hydroxylated (0001) surface of hexagonal La2O3 with 10.0 OH groups per nm², HfCl4 adsorbed on a full inhibitor layer of aniline (bound by aniline + OH* → C6H6N* + H2O; 3.3 per nm²), less one molecule per cell,, in-plane cell area 1.20 nm², pressure of the gas 10 Pa / transition-state theory on ωB97M-V//r²SCAN+rVV10 (remark: not checked against measurements; the slab has a lower form; the surface has many forms, and lower ones may exist; with estimated vibrations) / log10 of the equilibrium fractional coverage by the intact molecule, ignoring reactions (250 °C) 0.0
a-HfO2 (6.7 OH/nm²), reaction O-H* + HfCpCl3 → O-Hf(C5H5)Cl2* + HCl (HfCpCl3 = trichloro(cyclopentadienyl)hafnium) at a full inhibitor layer of aniline (bound by aniline + OH* → C6H6N* + H2O; 4.2 per nm²), less one molecule per cell,, in-plane cell area 1.19 nm², pressure of the gas 10 Pa / transition-state theory on r²SCAN+rVV10 (remark: not checked against measurements; from a constrained structure, not a true saddle; one patch of a glass that a learned potential made; the true top may be higher; with estimated vibrations) / log10 of the prefactor of the reaction from the adsorbed state in s⁻¹ (250 °C) 11.1 / log10 of the rate constant of the reaction from the adsorbed state in s⁻¹ (250 °C) 1.2
OH-terminated disordered RuO2 layer on Ru(0001) at 3.8 OH/nm², modelling native ruthenium oxide, reaction O-H* + HfCp(OMe)3 → O-Hf(C5H5)(OMe)2* + MeOH (HfCp(OMe)3 = (cyclopentadienyl)trimethoxohafnium), in-plane cell area 1.57 nm², pressure of the gas 10 Pa / transition-state theory on r²SCAN+rVV10 (remark: this method missed its lab check on sticking probabilities; a by-product's leaving isn't counted; a structure isn't fully relaxed; assumes that the by-product leaves before the product settles; includes a change of the surface's moments; includes a rearrangement of the surface; no saddle was found; one patch of a glass that a learned potential made; the path is probably at a poor site; with estimated vibrations) / log10 of the net rate per site in s⁻¹, ignoring competing reactions (150 °C) -4.6 / log10 of the net rate per site in s⁻¹, ignoring competing reactions (250 °C) -0.4 / log10 of the net rate per site in s⁻¹, ignoring competing reactions (350 °C) 2.3 / log10 of the net rate per site in s⁻¹, ignoring competing reactions (450 °C) 2.9
bare TiN(100), reaction [C4H7O2]* + Ru(tmm)(CO)3 → [C4H7O2]Ru(tmm)(CO)2* + CO (Ru(tmm)(CO)3 = tricarbonyl(trimethylenemethane)ruthenium) at a full inhibitor layer of butanoic acid (bound by nPrCOOH → C4H7O2* + ½ H2; 5.6 per nm²), 1.78 nm² cell, gas at 10 Pa / transition-state theory on rev-vdW-DF2//r²SCAN+rVV10 (remark: not checked against measurements; from a constrained structure, not a true saddle; its electronic state is in doubt; with estimated vibrations) / log10 of the rate constant of the reaction from the adsorbed state in s⁻¹ (250 °C) -62.0